r²SCAN run on CuAu-I ordered InGaAs2 in P-4m2, Si on Ga's site next to a vacancy of As, In and Ga in alternate (001) planes (the real alloy is mostly random), charge 0, Cs symmetry, local vibrational mode: the highest of 3 finished: vibrational frequency in the harmonic approximation = 302 1/cm, harmonic frequency calculated in the 64-atom host supercell with one k-point = 316 1/cm, harmonic frequency with the defect's ²⁸Si replaced by ³⁰Si = 295 1/cm
rev-vdW-DF2 run on clean Ir(111) surface, band of the skeletal bend at B bonded to two F and Ir (mixed with the Ir-B stretch of B bonded to two F and Ir; symmetric B-F stretch of F bonded to B; the higher in wavenumber of 2 such; one mode per cell) at the reacting site before the step F* + BF2* → BF3 (earlier: BF3 dissociates at its bond to F), A_cell = 1.0 nm² (remark: such values missed their lab check in r2SCAN+rVV10) finished: vibrational frequency in the harmonic approximation = 560 1/cm
HSE run on zincblende boron nitride, carbon–carbon complex (C_B–C_N), energetically preferred configuration in each charge state (remark: not checked against measurements) finished: minimum principal component of the elastic dipole tensor for q = 0 (positive = expansive) = 0.3 eV, intermediate eigenvalue of the elastic dipole tensor in charge state 0 (positive for lattice expansion) = 0.6 eV, maximum eigenvalue of the elastic dipole tensor P_ij for q = 0 (positive = expansive) = 0.6 eV
r²SCAN on r²SCAN+rVV10 geometries run on amorphous HfO₂ with 6.7 F atoms/nm², surface Hf atom (bonded to 4 O and 2 F, and to N of the adsorbate; 3.3 Å below the adsorbate-free surface's top heavy atom) beside intact adsorbed N2H4, adsorbed at an areal density of 0.84/nm² (remark: one small patch, and a learned potential made the glass; the surface is metastable, as it has a lower form; a bond of the surface opens) finished: Bader atomic charge q(Hf) in the electronic ground state = 2.67 e, Q_Bader of Hf (final state, incl. core-hole charge) = 2.82 e